First-principles data

SrYZn2Ga2 in C2/m, Ta substituting for Sr, 1 in 4; PBEsol; substitutional energy: 2.98 eV
Zr3Hf4C2N5 in I4mm, point defect O_C (next to 6 Hf), 25% O; r2SCAN+D3(BJ)-ATM; electronic DOS in a window of about ±0.4 eV centered on the Fermi energy: 0.288 states/eV per atom
La-Al-Sn compound La12AlSn3 in P4/mmm, point defect Ne_i^0, 32-atom cell, from the pure elements; r2SCAN (remark: doubtful); ΔEf: 2.75 eV
InAl3As2Sb2 in P3m1, (11-20) surface, 8.5 Å film; MS-B86bl (remark: doubtful: it includes the strain energy of another functional's geometry); surface formation energy: 0.37 J/m²
La8SbPTe6 in C2/m; TM; computed band gap: 0.00 eV
CrPt2Ni in P4/mmm, Mn substituting for Cr, 1 in 8; r2SCAN; a-axis lattice constant: 3.850 Å; cell length c: 3.689 Å; average distance from the impurity site to the 12 nearest atoms: 2.690 Å; volumetric strain based on volume per atom: 0.062 %
Ca2ZrPt3Ge4 (calcium zirconium platinum germanide) in P-4m2, point defect v_Pt^0 (8-fold site), 30-atom cell, from the pure elements; PET-OMat-S (machine-learned potential); ΔEf: 2.57 eV
Cd3PbSe3Te in Pmm2, point defect v_Se^0 (next to 3 Cd and 1 Pb), 32-atom cell; HSE06; average outward movement of the atoms coordinating the defect site: -0.464 Å; maximum host-atom displacement Δr_max: 0.835 Å
Sc2ZnAl3 in R-3m; HSE06; computed band gap: 0.00 eV
NiCr2S4 (nickel chromium sulfide) in I41/amd, point defect Zn_Ni, 1 in 4; PBEsol (remark: doubtful); a-axis lattice constant: 6.797 Å; cell length c: 9.615 Å; average distance from the impurity site to the 4 nearest atoms: 2.278 Å; volumetric strain based on volume per atom: 2.250 %
Cd3MgTe2Se2 in Cmm2; r2SCAN; compression modulus: 45 GPa
nickel disilicide in Fm-3m, point defect Mg_Ni, 1 in 16; SevenNet-0 (machine-learned potential); substitutional energy: 2.77 eV